First-principles data

According to PBEsol, zircon-type scandium phosphate (space group I41/amd, tetragonal) (remark: doubtful) has a hole mass (harmonic mean over directions) of 2.431 m_e.

At the PW91 level, HgZnSeSO8 (space group Pm, monoclinic) shows a hole mass (harmonic mean over directions) of 2.884 m_e.

According to PBE+D3(BJ), SiGe3N4O2 (space group P1, triclinic) (remark: doubtful) has a hole mass (harmonic mean over directions) of 2.696 m_e.

According to GLLB-SC, SnGeS2Se2 (space group C2, monoclinic) (remark: doubtful) has a hole mass (harmonic mean over directions) of 0.590 m_e.

According to rSCAN, SiS2 (space group P42/nmc) has a hole mass (harmonic mean over directions) of 0.975 m_e.

At the RPBE level, Cs2AgInBr2Cl4 (space group I4/mmm, tetragonal) shows a hole mass (harmonic mean over directions) of 0.733 m_e and a highest zone-centre vibration of the computed cell of 219.9 cm⁻¹.

According to PBEsol, AlInGa4N6 (space group Cmm2, orthorhombic) (remark: doubtful) has a hole mass (harmonic mean over directions) of 0.276 m_e.

At the LDA level, Mg2SiGeO6 (space group R3) (remark: doubtful) shows a hole mass (harmonic mean over directions) of 2.186 m_e.

At the PBE+D3(BJ) level, Sn3SSe5 (space group R3) shows a hole mass (harmonic mean over directions) of 0.551 m_e.

According to LAK, Li3SbSe3 (space group R-3, rhombohedral) has a hole mass (harmonic mean over directions) of 0.976 m_e.

At the WC level, Mg2Zn3Cd3O8 (space group Pm, monoclinic) shows a hole mass (harmonic mean over directions) of 0.419 m_e and an energy of mixing from MgZn3O4 and MgCd3O4 in the Pm structure of 19.32 meV/atom.

According to PBEsol+D3, Ge2SnN4 (space group Cc) (remark: doubtful) has a hole mass (harmonic mean over directions) of 1.466 m_e.

At the GLLB-SC level, Mg2PCl (space group P-6m2) shows a hole mass (harmonic mean over directions) of 0.797 m_e.

According to PBE+D3(BJ), a sheet of In3Ga3Se4Te2 (space group Cm) (2 layers) has a hole mass (harmonic mean over directions) of 4.435 m_e.

According to optB88-vdW, a 2D sheet of beta-vanadium pentoxide (2-layer stack) (remark: doubtful) has a hole mass (harmonic mean over directions) of 3.531 m_e.

At the rev-vdW-DF2 level, a sheet of WMo3O12 (space group Cm) (2 layers) shows a hole mass (harmonic mean over directions) of 1.218 m_e.

According to PBEsol, MgZnSi2O6 (space group R3, rhombohedral) (remark: doubtful) has a hole mass (harmonic mean over directions) of 2.140 m_e.

At the PBEsol level, LaYNb2O8 (space group P2) shows a hole mass (harmonic mean over directions) of 1.879 m_e and an energy of mixing from YNbO4 and LaNbO4 in the P2/c structure of 11.92 meV/atom.

At the optB88-vdW level, Pb2ZrHfO6 (space group I4/m, tetragonal) shows a hole mass (harmonic mean over directions) of 0.770 m_e.

According to PBEsol, NaLiTa2O6 (space group R3) (remark: doubtful) has a hole mass (harmonic mean over directions) of 2.180 m_e.

At the PBEsol level, Cd4SnSiO8 (space group F-43m, cubic) (remark: doubtful) shows a hole mass (harmonic mean over directions) of 1.262 m_e.

According to PBEsol, Al3Ga3P2As3Sb (space group Cm, monoclinic) has a hole mass (harmonic mean over directions) of 0.217 m_e and an energy of mixing from Ga6P2As3Sb and Al6P2As3Sb in the Cm structure of -1.319 meV/atom.

At the WC level, MgCd3O4 (space group Pm) (remark: doubtful: the gap is so narrow that the bands may be inverted) shows a hole mass (harmonic mean over directions) of 0.243 m_e.

According to r2SCAN, Al5In3Ga2As10 (space group Pm, monoclinic) has a hole mass (harmonic mean over directions) of 0.192 m_e and an energy of mixing from In4GaAs5 and Al4GaAs5 in the Cm structure of 7.353 meV/atom.

According to LDA, WMoS2Se2 (space group Pm, monoclinic) has a hole mass (harmonic mean over directions) of 0.820 m_e.

According to PBE+D3(BJ), SnPb3I8 (space group P-3m1, trigonal) (remark: doubtful) has a hole mass (harmonic mean over directions) of 0.734 m_e.

At the rVV10 level, ScSbSeTe2 (space group R3m, rhombohedral) shows a hole mass (harmonic mean over directions) of 0.238 m_e, a shear modulus (Hill average) of 19.47 GPa, a Young's modulus (Hill average) of 49.25 GPa, an elastic constant C11 of 70.97 GPa and an elastic constant C12 of 24.80 GPa.

At the LDA level, Mg2Zn2S3Se (space group Pmm2, orthorhombic) shows a hole mass (harmonic mean over directions) of 0.745 m_e.

At the r2SCAN level, In2AlGaO6 (space group R3, rhombohedral) (remark: doubtful) shows a hole mass (harmonic mean over directions) of 1.801 m_e.

At the WC level, SnGe4STe4 (space group R3m, rhombohedral) shows a hole mass (harmonic mean over directions) of 0.088 m_e.

At the SCAN level, CaSnTa2O7 (space group Imma) shows a hole mass (harmonic mean over directions) of 0.925 m_e.

At the PBE level, GdYAl2O6 (space group R32, rhombohedral) shows a hole mass (harmonic mean over directions) of 0.953 m_e, a largest spin moment on one atom of 6.778 μB and an energy of mixing from YAlO3 and GdAlO3 in the R-3c structure of 0.889 meV/atom.